Simulation summary

Sr2GeO4 (strontium orthogermanate) (space group No. 70), p-type carriers by r2SCAN with spin–orbit coupling -> thermoelectric power (TEP) at room temperature with doping of 1e+18 per cubic centimetre 725 μV/K, thermoelectric power (TEP) at room temperature with doping of 1e+19 per cubic centimetre 526 μV/K, thermoelectric power (TEP) at room temperature with doping of 1e+20 per cubic centimetre 330 μV/K, thermoelectric power (TEP) at room temperature with doping of 1e+21 per cubic centimetre 140 μV/K
BaZnOTe (space group P63mc), electrons by r2SCAN with spin–orbit coupling -> thermoelectric power (TEP) at room temperature with doping of 1e+18 per cubic centimetre -337 μV/K, thermoelectric power (TEP) at room temperature with doping of 1e+19 per cubic centimetre -167 μV/K, thermoelectric power (TEP) at room temperature with doping of 1e+20 per cubic centimetre -112 μV/K, thermoelectric power (TEP) at room temperature with doping of 1e+21 per cubic centimetre -35 μV/K
In2(C2O4)(SeO3)2·4H2O (space group No. 2), p-type carriers by r2SCAN with spin–orbit coupling -> thermoelectric power (TEP) at room temperature with doping of 1e+18 per cubic centimetre 652 μV/K, thermoelectric power (TEP) at room temperature with doping of 1e+19 per cubic centimetre 454 μV/K, thermoelectric power (TEP) at room temperature with doping of 1e+20 per cubic centimetre 258 μV/K, thermoelectric power (TEP) at room temperature with doping of 1e+21 per cubic centimetre 82 μV/K
SrCuSbOSe2 (space group No. 11), mobile electrons by HSE06 with spin–orbit coupling -> thermoelectric power (TEP) at room temperature with doping of 1e+18 per cubic centimetre -524 μV/K, thermoelectric power (TEP) at room temperature with doping of 1e+19 per cubic centimetre -327 μV/K, thermoelectric power (TEP) at room temperature with doping of 1e+20 per cubic centimetre -140 μV/K, thermoelectric power (TEP) at room temperature with doping of 1e+21 per cubic centimetre -24 μV/K